Calculated properties

originally adsorbate-free amorphous InGaZnO4 following an uptake of 6.0 HF per nm², 1.16 nm² supercell
functional: r²SCAN+rVV10
remark: a rebuilt layer, which a real surface needn't reach; one patch of a glass that a learned potential made
highest occupied level of the slab's upper half (relative to vacuum): -6.65 eV
lowest unoccupied level of the slab's upper half (relative to vacuum): -4.38 eV

AlN(10-10), with one NH2 on each top Al and one H on each top N, after replacing 6.5 NH2 per nm² by Cl, 0.93 nm² cell
functional: HSE06//r²SCAN+rVV10
highest occupied level of the slab's upper half (relative to vacuum): -7.63 eV
lowest unoccupied level of the slab's upper half (relative to vacuum): -2.84 eV